{"compound": "Rb3Tl2NpSe6", "space_group": "C2/m", "method": "r²SCAN+rVV10", "saturation magnetisation μ_0M_s [T]": 0.10, "electron spin polarisation at ε_F [%]": 10}
{"compound": "MgHf3Pd12", "space_group": "P4/mmm", "method": "r2SCAN", "absorptive part of the interband relative permittivity at 3 eV": 19, "absorptive part of the interband relative permittivity at 5 eV": 7.4}
{"compound": "AuSb3", "space_group": "Cmmm", "method": "r²SCAN+rVV10", "Drude plasma frequency [eV]": 8.88, "root-mean-square Fermi velocity [×10⁵ m/s]": 12.9, "electrical resistivity times electron MFP [×10⁻¹⁶ Ω m²]": 8.42, "minimum plasma frequency [eV]": 8.17, "highest plasma frequency ω_p in any direction [eV]": 9.39, "figure of merit ρλ along the optimal transport axis [×10⁻¹⁶ Ω m²]": 7.67}
{"compound": "CaAu8Al2", "space_group": "C2/m", "method": "r2SCAN", "ratio of absorption cross-section to particle volume for a small sphere suspended in water at wavelengths of 400 to 700 nm [μm²/μm³]": 18, "ratio of absorption cross-section to particle volume for a small sphere suspended in water at wavelengths of 700 to 1350 nm [μm²/μm³]": 3.6}
{"compound": "YScMn2Si2", "space_group": "P4mm", "method": "r2SCAN", "ρλ product along the least favorable axis [×10⁻¹⁶ Ω m²]": 46.1}
{"compound": "TiCl3", "space_group": "P-1", "method": "r²SCAN+U+rVV10", "Néel transition temperature [K]": 5.5, "magnetic transition temperature from mean-field theory (MFT) [K]": 37, "T_CW [K]": -24, "bandwidth of spin-wave excitations [meV]": 13, "maximum magnon velocity v_max [km/s]": 4.0, "magnon velocity (minimum) [km/s]": 1.2}
{"compound": "Ce2Pd2In", "space_group": "P4/mbm", "method": "r2SCAN", "indium 5s occupation number per atom": 1.2, "occupied In 5s band centre relative to E_F [eV]": -5.46, "indium 5p occupation number per atom": 2.1, "occupied In 5p band centre relative to E_F [eV]": -1.85}
{"compound": "La6Ru2RhAu", "space_group": "R3", "method": "r2SCAN", "volume per atom [Å3/atom]": 30.2}
{"compound": "Tl3Er2YSe6", "space_group": "C2/m", "method": "r²SCAN+rVV10", "ΔH_f [eV atom⁻¹]": -1.60}
{"compound": "Y2MgN", "space_group": "P63/mmc", "method": "r2SCAN", "real permittivity ε′ at 633 nm": -3.9, "imaginary part of the dielectric function at 633 nm": 10}
{"compound": "Ni3Cu", "space_group": "Pmm2", "method": "r2SCAN", "saturation magnetisation μ_0M_s [T]": 0.51, "electron spin polarisation at ε_F [%]": -65}
{"compound": "C13H19NO7", "space_group": "P21", "method": "r²SCAN+rVV10", "m_e* along b [mₑ]": 2.9}
{"compound": "NdCuAl", "space_group": "P-62m", "method": "r2SCAN", "real permittivity ε′ at 633 nm": 0.62, "imaginary part of the dielectric function at 633 nm": 23}
{"compound": "PbCd(BO3)2", "space_group": "R-3", "method": "r2SCAN", "energy separation between the two highest valence bands [eV]": 0.35}
{"compound": "C6H15N3O7", "space_group": "C2/c", "method": "HSE06", "computed minimum vertical gap between the valence and conduction bands [eV]": 5.70, "computed band gap in the presence of spin-orbit coupling [eV]": 5.66}
{"compound": "C4H10Bi", "space_group": "P21/c", "method": "r²SCAN+rVV10", "modulus of rigidity [GPa]": 6.2, "elastic modulus (E) [GPa]": 15.5, "Poisson's coefficient ν": 0.25, "D_calc [g/cc]": 3.09, "incompressibility K [GPa]": 9.8, "universal anisotropy index (5G_V/G_R + K_V/K_R − 6)": 0.49}
{"compound": "C5H12ClN", "space_group": "P21/c", "method": "HSE06", "computed band gap E_g [eV]": 4.81}
{"compound": "MnRh2Ga4", "space_group": "P4/mmm", "method": "r2SCAN", "logarithmic volume derivative of the magnetic moment": 0.96, "incompressibility K [GPa]": 143}
{"compound": "La2Cu2O5", "space_group": "Cc", "method": "r²SCAN+U", "maximum sphere-projected spin moment [μB]": 0.62, "mean spin splitting ⟨ΔE_s⟩ of the filled bands (topmost 1 eV) [eV]": 0.029, "average spin splitting in the lowest 1 eV of unoccupied states [eV]": 0.010, "energy of the lowest competing magnetic order relative to the lowest altermagnetic order [meV per magnetic atom]": -2.2}
{"compound": "SrMg5P4", "space_group": "P-3m1", "method": "r2SCAN", "electron effective mass for density of states calculations [mₑ]": 1.7, "CB effective density of states at 300 K [per cm³]": 5.4e+19, "energy difference between the first and second conduction bands [eV]": 0.44, "effective mass (holes) [mₑ]": 0.48, "hole density-of-states effective mass [mₑ]": 0.67, "effective DOS N_v (T = 300 K) [per cm³]": 1.4e+19}
{"compound": "CuAu2InTe4", "space_group": "I-42m", "method": "r²SCAN+rVV10", "bulk modulus B_0 [GPa]": 59}
{"compound": "Hf2MoNi", "space_group": "Fm-3m", "method": "r2SCAN", "ΔH_f [eV atom⁻¹]": -0.23}
{"compound": "Rb2CeNpS6", "space_group": "Fm-3m", "method": "r²SCAN+rVV10", "average electron effective mass [mₑ]": 4.30}
{"compound": "W2O3(PO4)2", "space_group": "P21/m", "method": "r2SCAN", "ΔE_hull [meV/atom]": 5, "atomization energy per atom [eV atom⁻¹]": 5.90, "D_calc [g/cc]": 5.21, "energy of formation including the spin-orbit interaction [eV atom⁻¹]": -2.298}